Computed values

According to LAK on r²SCAN geometries, an O atom (bonded to 1 In and 2 Ga; 2.65 Å from the defect) at an O vacancy holding two H (charge 0; as two H on metals; the missing O was bonded to 1 In and 2 Ga; nearest metals Ga at 1.9 Å, In at 2.4 Å, In at 3.1 Å, Ga at 3.3 Å and Ga at 3.4 Å) in amorphous In-Ga mixed oxide with a molar In-to-Ga ratio of 1:2 (remark: such values missed their lab check; a learned potential made the glass; includes a lasting rearrangement of the glass) has a quadrupole coupling C_Q of ¹⁷O of 4.72 MHz. According to r2SCAN meta-GGA, an In atom (bonded to 5 O; to 6 O without the defect; 2.29 Å from the defect) at an O vacancy holding one H (charge -1; as H on metal; the missing O was bonded to 3 In and 1 Ga; nearest metals Ga at 1.6 Å, In at 1.7 Å, In at 2.3 Å, In at 2.5 Å and Ga at 3.7 Å) in amorphous In-Ga-Zn-O (In:Ga:Zn = 3:2:1) (remark: not checked against measurements; a learned potential made the glass; it may ionize in a larger cell; metals trap two of the electrons, and in HSE06 such forms are almost never as stable as charge +1; without the cell's charged background, about 0.2 eV higher per unit of positive charge; with the core hole its sign may differ) has an initial-state In 1s binding-energy shift (relative to its element's mean in the defect-free film) of 0.19 eV and an initial-state In 1s binding-energy shift (relative to the same atom without the defect) of 0.30 eV. According to ωB97X-D3(BJ), gaseous SiH2(CH3)(N(CH3)2) has a dipole moment of 1.14 D. At the scalar-relativistic r²SCAN level, a two-atom system of uncharged Ne and La in free space (pair potential normalized to the Coulomb repulsion of the bare nuclei, lowest electronic state obtained) (remark: not checked against measurements) shows a screening function (0.5 Å apart) of 0.0639, a screening function (0.6 Å apart) of 0.0449, a screening function (0.7 Å apart) of 0.0320 and a screening function (0.8 Å apart) of 0.0221. According to r2SCAN meta-GGA, GaN (No. 186) (wurtzite phase, under uniaxial tensile stress in the [0001] direction) has a shortest Ga-N distance (among the unstrained crystal's neighbours, at the highest stress) of 1.96 Å and a longest Ga-N distance (among the unstrained crystal's neighbours, at the highest stress) of 2.22 Å. According to DD-r²SCAN, the complex formed by a hydrogen interstitial defect and a hydrogen interstitial defect in c-BN (lowest-energy structure taken separately for each charge) (remark: the pair may not be bound; not checked against measurements) has a transition level above valence band (+2/0) of 2.37 eV, a pressure coefficient of the transition level's height above the valence band (+2/0) of -2 meV/GPa and a pressure coefficient of the transition level's depth below the conduction band (+2/0) of 6 meV/GPa. At the PBE0-D3(BJ) level, gaseous Hf(OMe)4(NHMe2) shows a shortest Hf-O distance (centre to ligand) of 1.923 Å, a longest Hf-O distance (centre to ligand) of 1.963 Å, a Hf-N distance (centre to ligand) of 2.428 Å, an intrinsic atomic orbital charge on the central Hf of 1.57 e and a Bader charge on the central Hf of 2.69 e. At the ωB97M-V//ωB97X-D3(BJ) level, the gas-phase dissociative ionization e⁻ + ZnCl2(SMe2) → ZnCl2⁺ + Me2S + 2 e⁻ (remark: not checked against measurements) shows a thermochemical threshold energy at 0 K of 12.49 eV. At the HSE06 hybrid DFT level, the complex formed by an oxygen vacancy and a substitutional aluminum impurity at the titanium site in anatase (TiO2) (charge +2, spin 1/2, about C1 symmetry, nucleus: Ti with 6 O at 1.86 to 2.05 Å, 2.05 Å from the atom with the most spin) (remark: the defect's images may have set the spin's place) shows a principal ⁴⁷Ti hyperfine value (smallest in size) of 3.05 MHz, a principal ⁴⁷Ti hyperfine value (middle in size) of 3.66 MHz, a principal ⁴⁷Ti hyperfine value (largest in size) of 3.75 MHz and a core-polarization part of the isotropic ⁴⁷Ti hyperfine coupling of -1.38 MHz. At the transition-state theory on rev-vdW-DF2//r²SCAN+rVV10 level, the reaction PCl3 → PCl2* + Cl* on Si(100)-(2×1) with H-Si-Si-H surface dimers (one H per dimer atom) (cell footprint 1.18 nm², gas pressure set to 10 Pa) (remark: this method missed its lab check on sticking probabilities; with estimated vibrations) shows a log10 of the rate constant of the reaction from the adsorbed state in s⁻¹ (250 °C) of -2.4. At the r2SCAN meta-GGA level, an H atom (neighbours Ga at 1.81 Å (which has 4 O), In at 2.00 Å (5 O), In at 2.30 Å (5 O); nearest O at 2.40 and 2.40 Å) at an O vacancy holding two H (charge +2; as one H on metal and a hydroxyl; the missing O was bonded to 2 In and 1 Ga; nearest metals Ga at 1.9 Å, In at 2.1 Å, In at 2.2 Å, Ga at 3.2 Å and Ga at 3.2 Å) in amorphous In-Ga-Zn-O (In:Ga:Zn = 1:3:2) (remark: such values missed their lab check, which had only other elements; a learned potential made the glass) shows a quadrupole coupling C_Q of ²H of -0.031 MHz and a field-gradient asymmetry η of 0.57. According to PBE0-D3(BJ) on r²SCAN+rVV10 geometries, the reaction Al-O + NH3 → Al-NH2 + H-O of one molecule with one Al-O bond in a-Zr2Al2O7 (for cleavage of one 1.79 Å bond chosen for its low final-state energy, with attack on Al bound to 4 O and the leaving O bridging 2 Al and 1 Zr at 112° and 135° to the cleaved bond) (remark: barely checked against measurements; a learned potential made the glass; other bonds change too; probably about 0.2 eV too low, to judge by coupled cluster on molecules; the search is unsure in glasses with a metal; the attacked bond doesn't fully break) has a transition-state energy (relative to the free gas and the empty glass) of 1.73 eV.